DFT results

phonons alone in r²SCAN, at 300 K run on NbVSi4 (P2, monoclinic) finished: r2SCAN electron mean free path at 300 K, including any spin-orbit correction = 6.3 nm, phonon-limited electrical resistivity at 300 K (r2SCAN, including any spin-orbit correction) = 42.83 μΩ-cm
r²SCAN+rVV10 run on Ca2Rh3Bi5 (Cmc2_1, orthorhombic) finished: net spin moment = 0.0 μB/atom
r²SCAN run on CoOs (Pmma) finished: bulk modulus B0 = 299 GPa
r²SCAN run on ZrNbB2 (Amm2) finished: ΔEf = -0.8 eV atom⁻¹